First-principles data

| compound | symmetry | system | theory | remark | result |
|---|---|---|---|---|---|
| oxygen-vacancy–sulfur complex near the interface of an amorphous HfO2 film on amorphous InGaZn4O7 | - | 0.6 Å into the a-InGaZn4O7 from interface 1 | HSE06 | one site in one model | net spin magnetic moment in charge state +4 0.00 μB; distance from the S atom to its nearest bonded neighbor, O, in the +4 charge state 1.598 angstrom; Q(S) from IAO analysis, charge state +4 0.96 e |
| InGaZnO4 quenched into the amorphous state at 3 K ps⁻¹ | - | O atom (neighbours Ga at 1.88 Å (which has 4 O), Ga at 1.89 Å (3 O), Ga at 1.92 Å (4 O); 3.01 Å from the defect) at an O vacancy (charge 0; the missing O was bonded to 1 In and 2 Ga; nearest metals Ga at 1.7 Å, In at 1.9 Å, Ga at 2.4 Å, In at 3.3 Å and Ga at 3.4 Å) | r2SCAN with half a core hole | such values missed their lab check; a learned potential made the glass | O K-edge absorption onset shift relative to the same atom without the defect 0.13 eV; ΔE_centroid (O K-edge XAS, relative to the same atom without the defect) 0.33 eV |
| decomposition of adsorbed cyclo[C(CH2CH3)(SiH3)CHCHCHCH] to surface-bound ethylcyclopentadienyl and SiH3 on the silicon-terminated (011) face of IrSi (lattice constants b < a < c) | - | - | harmonic transition-state theory on optB88-vdW//rev-vdW-DF2 | the same calculation in rev-vdW-DF2 missed its lab check on barriers; a much lower path may exist; it probably has a faster way to split; further bonds break past the saddle | log10 of the forward rate coefficient in s⁻¹ at 200 °C 0.6; log10 of the forward rate coefficient in s⁻¹ at 300 °C 3.1; log10 of the forward rate coefficient in s⁻¹ at 400 °C 4.8; log10 kb (s⁻¹ per site, unit coverages) at 300 °C -6.0; log10 of the reactive sticking probability at 300 °C -1.8 |
| gas-phase reaction C6H5NH2 + Si(NH2)4 → NH3 + Si(NH2)3(NHC6H5) | - | second reactant: a molecular model of an amino group; surface modeled: silicon nitride | transition-state theory with Eckart tunneling on PW6B95-D3(BJ)//ωB97X-D3(BJ) | not checked against measurements | log10 of the high-pressure-limit rate constant (cm³ molecule⁻¹ s⁻¹) at 100 °C -31.0; log10 of the high-pressure-limit rate constant (cm³ molecule⁻¹ s⁻¹) at 200 °C -27.8; log10 of the high-pressure-limit rate constant (cm³ molecule⁻¹ s⁻¹) at 300 °C -25.6; log10 of the high-pressure-limit rate constant (cm³ molecule⁻¹ s⁻¹) at 400 °C -24.1 |
| initially bare cubic TaN(100), after replacing 2.6 N per nm² by 3 Cl each | - | 0.77 nm² cell | RPBE//r2SCAN+rVV10 | r2SCAN+rVV10's magnetism here may be an artefact; the starting surface has a lower form | WF 5.36 eV; work function shift with respect to the unmodified surface 2.41 eV |
| amorphous Si3N4 with 4.3 NH2 and 4.3 NH per 100 Å² of surface | - | reaction N-H* + MoCl5 → N-MoCl4* + HCl at a full inhibitor layer of butylamine (bound by BuNH2 → C4H11N*; 1.7 per nm²), less one molecule per cell,, slab cell with a surface area of 1.16 nm² | rev-vdW-DF2//r2SCAN+rVV10 | not checked against measurements; its edge-sharing tetrahedra may be unusually reactive; one patch of a glass that a learned potential made; the separated products may be too high; the slab has a lower form | energy of the separated products relative to the separated reactants -0.73 eV |
| amorphous In-Ga-Zn oxide (In:Ga:Zn = 1:3:6) | - | O atom (bonded to 1 Ga and 2 Zn at 1.85 to 1.94 Å) (the lower in coupling of 2 such), defect-free, quenched sample 3 | r2SCAN with semicore states | such values missed their lab check; a learned potential made the glass | oxygen-17 quadrupolar coupling C_Q 5.25 MHz |
| c-Si | - | Li_{i}–V_{Si} center, overall spin moment 2 μB when the defect charge is +1, 3 μB when it is 0 | r²SCAN | the spin is unsure; from an extrapolated curve; such values missed their lab check | relaxation energy in charge state +1, from the equilibrium geometry of charge state 0 0.13 eV; Huang–Rhys factor in charge state +1, starting from the geometry of charge state 0 9.1 |
| an isolated pair of neutral Sr and Ba atoms | - | lowest electronic state found, relative to the separate atoms | scalar-relativistic PBE0 | not checked against measurements | potential energy of interaction with the atoms 0.8 Å apart 623.7 eV; potential energy of interaction with the atoms 0.9 Å apart 404.8 eV; potential energy of interaction with the atoms 1 Å apart 274.7 eV; potential energy of interaction with the atoms 1.1 Å apart 191.2 eV; potential energy of interaction with the atoms 1.2 Å apart 134.5 eV; potential energy of interaction with the atoms 1.3 Å apart 95.84 eV |
| surface reaction CH2CCHC_ads → CHCCHC_ads + H_ads on single-crystal Ru(0001) | - | - | r2SCAN+rVV10//rev-vdW-DF2 | not checked against measurements | ΔE of reaction with adsorbates at infinite separation -0.35 eV |
| bare C54-TiSi2(001) | - | reaction [C4H9S]* + Hf(NMe2)4 → NMe2* + [C4H9S]Hf(NMe2)3 (Hf(NMe2)4 = tetrakis(dimethylamido)hafnium) at a full inhibitor layer of butanethiol (bound by BuSH → C4H9S* + H*; 5.1 per nm²), 1.57 nm² cell | r2SCAN+rVV10 | not checked against measurements; from a constrained structure, not a true saddle; the slab has a lower form | apparent activation energy relative to the separated reactants 3.85 eV; ETS − EIS, with the adsorbed state as initial state (IS) 4.44 eV |
| amorphous SiO2 with a surface Si-CH3 density of 4.1 nm⁻² | - | C atom (in C2H5; bonded to 2 H and C, and to Si of the surface) of reacted AlEt3 (split into C4H10Al (on O) and C2H5 (on Si)), surface coverage 0.69 nm⁻² | r2SCAN ΔSCF on r2SCAN+rVV10 geometries | its lab check passed, but had no case like this; one small patch, and a learned potential made the glass; other products may be lower | C 1s core-level binding energy (CLBE, from the surface's pre-adsorption vacuum level, aligned to one measured peak) 289.41 eV |
| cubic-derived (Fm-3m) HfO2 (111) film with 5 layers of metal ions and vacuum on both sides | - | at -3% biaxial strain, bare, held to its symmetry | r2SCAN+rVV10 | not checked against measurements | tension-positive in-plane stress of the strain-matched bulk in the direction of the 6.91 Å cell edge -11.05 GPa; in-plane σ_bulk perpendicular to the 6.91 Å cell edge at the same strain (σ > 0 in tension) -11.09 GPa; magnitude of the in-plane shear component of the bulk stress tensor at the same strain (x along the 6.91 Å cell vector) 0.04 GPa |
| amorphous indium gallium zinc oxide with an atomic ratio of In:Ga:Zn = 2:1:1 | - | O atom (bonded to 1 In and 3 Zn; 3.74 Å from the defect) at an O vacancy (charge 0; the missing O was bonded to 2 In and 1 Ga; nearest metals Ga at 1.6 Å, In at 1.7 Å, In at 2.2 Å, Zn at 3.8 Å and In at 3.9 Å) | r²SCAN | not checked against measurements; a learned potential made the glass; with the core hole its sign may differ | initial-state O 1s core-level binding energy shift relative to the O average in the defect-free film 0.06 eV; initial-state O 1s core-level shift (CLS) from the same atom's binding energy in the pristine structure 0.10 eV |
| *TiNBr2 → *TiNBr + *Br on the N/Ti-terminated TiN(100) facet | - | - | rev-vdW-DF2 | this method missed its lab check; the saddle has no imaginary mode on a rigid slab | activation energy from the adsorbed reactant 1.33 eV |
| zinc-blende AlAs | - | Sn_{As}, charge state -1, free-carrier scattering neglected | PBEsol (partly with r2SCAN force constants) + T-matrix and Boltzmann transport | the same calculation in r2SCAN missed its lab check on dopants that give free carriers; the defect's scattering is probably a little low | κ_lat(300 K) at a defect concentration of 1×10¹⁷ cm⁻³ 70.4 W m⁻¹ K⁻¹; kL (300 K, defect conc. 1e18 cm⁻³) 69.2 W m⁻¹ K⁻¹; kL (300 K, defect conc. 1e19 cm⁻³) 60.7 W m⁻¹ K⁻¹; lattice thermal conductivity at 300 K for a defect concentration of 1 × 10²⁰ cm⁻³ 36.2 W m⁻¹ K⁻¹; lattice thermal conductivity (LTC) with 1 × 10^21 defects/cm^3 at T = 300 K 15.0 W m⁻¹ K⁻¹ |
| MnCl2(s) | R-3m | etch reaction MnCl2(s) + Hacac(g) → MnCl(acac)(g) + HCl(g) | ωB97M-V//r2SCAN+rVV10 | only r2SCAN+rVV10 has a lab check's verdict | overall reaction energy, normalised to the number of atoms removed 2.23 eV |
| single Cs atom on suspended graphene with a one-ring pore (six C atoms removed) and N substituted at its 6 rim sites | - | at its adsorption site | r2SCAN+rVV10 | this method missed its lab check | out-of-plane distance from the centre plane of the sheet 1.21 angstrom |
| amorphous indium zinc oxide with an atomic In:Zn ratio of 1:1 | - | O atom (of a hydroxyl; neighbours In at 2.24 Å (which has 5 O), In at 2.31 Å (5 O), In at 2.52 Å (6 O); H at 0.971 Å; 0.97 Å from the defect) at interstitial H (charge -1; as a hydroxyl; nearest metals In at 2.7 Å, In at 2.7 Å, In at 2.9 Å, In at 3.1 Å and Zn at 3.1 Å) | HSE06 on r2SCAN geometries | such values missed their lab check; a learned potential made the glass; it may ionize in a larger cell; metals trap two of the electrons, and in HSE06 such forms are almost never as stable as charge +1; includes a lasting rearrangement of the glass | oxygen-17 quadrupolar coupling C_Q -5.79 MHz; asymmetry parameter of the nuclear quadrupole interaction 0.67 |
| the gas-phase ion-pair formation e⁻ + YO(OH) → Y(OH)⁺ + O⁻ + e⁻ | - | - | ωB97M-V//ωB97X-D3(BJ) | not checked against measurements | 0 K thermochemical limit for the reaction 10.72 eV |
| gaseous IrOCl2⁺ | - | singlet, cation of: dichlorooxoiridium | ωB97X-D3(BJ) | - | harmonic frequency ω_1 (of 6 modes, lowest first) 139 cm^-1; harmonic frequency ω_2 (of 6 modes, lowest first) 169 cm^-1; harmonic frequency ω_3 (of 6 modes, lowest first) 176 cm^-1; harmonic frequency ω_4 (of 6 modes, lowest first) 469 cm^-1; harmonic frequency ω_5 (of 6 modes, lowest first) 484 cm^-1; harmonic frequency ω_6 (of 6 modes, lowest first) 1165 cm^-1 |
| gas-phase ligand exchange Ru(Me-amd)2(CO)2 + Si2H6 → RuH(Me-amd)(CO)2 + CH3NC(CH3)N(CH3)SiH2SiH3 | - | Me-amd: N,N'-dimethylacetamidinate | r2SCAN-D4//ωB97X-D3(BJ) (ωB97X-V for some structures) | not checked against measurements | enthalpy change of the reaction at 298 K 13.1 kJ/mol |
| BaOs2P2 | I4/mmm | cell and coordinates from the r²SCAN meta-GGA | PBEsol + Boltzmann transport with a constant relaxation time | the same calculation in r2SCAN missed its lab check on Hall coefficients for a constant mean free path; so anisotropic that a polycrystal's value can lie far from the mean | low-field ordinary Hall constant at 295 K for a field applied along the a direction (positive if hole-like) 3.14 ×10⁻¹⁰ m³/C; low-field ordinary Hall coeff. (295 K, B ∥ c, n-type negative) -5.53 ×10⁻¹⁰ m³/C; direction-averaged ordinary low-field Hall coefficient RH at 295 K (negative for electrons) 0.252 ×10⁻¹⁰ m³/C |
| 3C-SiC | F-43m | Sb_{C}, q = +1, defect density 1×10²⁰ cm⁻³, without phonon-carrier scattering | PBEsol (partly with r2SCAN force constants) + T-matrix and Boltzmann transport | the same calculation in r2SCAN missed its lab check on dopants that give free carriers; the defect's scattering is probably a little low; may not be converged in the phonon mesh | lattice thermal conductivity suppression (1 − κL/κL,0) at 300 K 65 %; thermal resistivity increment ΔW (300 K) 3.9 m K/kW |
| bare WC(0001), ending in W | - | etch step NF3(g) → F (on 3 W) + NF2 (on 1 W) (NF3 breaking its N-F bond), A = 0.88 nm² per surface cell | r2SCAN+rVV10 | - | Bader charge of the reacting N atom in the activated complex 0.54 e; Bader charge of the reacting F atom in the activated complex -0.40 e |
| gas-phase reaction HfMeCl3 → HfCl3 + Me | - | - | CCSD(T)//PBE0-D3(BJ) | not checked against measurements | bond-breaking enthalpy at 298 K 321.0 kJ/mol |
| atomic H adsorbed on Al/Ni-terminated NiAl(110) precovered with 3.7 (Cp) per nm² | - | lateral cell area: 1.64 nm² | r2SCAN+rVV10//rev-vdW-DF2 | the same calculation in rev-vdW-DF2 missed its lab check on clean surfaces; the clean surface's cell may differ in width | adsorption energy penalty vs. the clean surface (positive = weaker binding) 0.02 eV |
| Mo (110), bare | - | reaction EtSH → SEt* + H* (by S-H scission; EtSH = ethanethiol), at a gas pressure of 10 Pa, in a 1.12 nm² simulation cell | transition-state theory on r2SCAN+rVV10 | this method missed its lab check on sticking probabilities; with estimated vibrations | log10 of the net turnover frequency in s⁻¹ at 150 °C, neglecting competing reactions 4.5; log10 of the net turnover frequency in s⁻¹ at 250 °C, neglecting competing reactions 4.5; log10 of the net turnover frequency in s⁻¹ at 350 °C, neglecting competing reactions 4.4; log10 of the net turnover frequency in s⁻¹ at 450 °C, neglecting competing reactions 4.4 |
| AlN(10-10) with 1 ML NH2 atop surface Al and 1 ML H atop surface N (one per site) | - | band of the rock of NH2 bonded to Al (3 modes per cell) at the reacting site after the step N-H* + MoO2Cl2 → N-MoO2Cl* + HCl, A_cell = 0.9 nm² | rev-vdW-DF2 | the product may have lower forms; less sure, as it couples to atoms that were held | intensity-weighted average harmonic wavenumber 737 cm^-1 |
| gaseous InCl3(NMe3) | - | name: trichloro(trimethylamine)indium | ωB97X-D3(BJ) | - | In–Cl distance (center to ligand) 2.325 angstrom; In–N interatomic distance 2.245 angstrom; Cl–In–Cl interatomic angle 117 deg; Cl–In–N interatomic angle 100 deg |
| dissociative electron capture by gaseous MoSCl2 to give MoSCl + Cl⁻ | - | - | CCSD(T)//ωB97X-D3(BJ) | not checked against measurements; some of this molecule's thresholds have a large triples correction | 0 K thermochemical limit for the reaction 0.57 eV |
| NH(a) → H(a) + N(a) dissociation step on the Ir(111) facet | - | - | RPBE//rev-vdW-DF2 | not checked against measurements | ΔE of reaction with adsorbates at infinite separation 0.23 eV |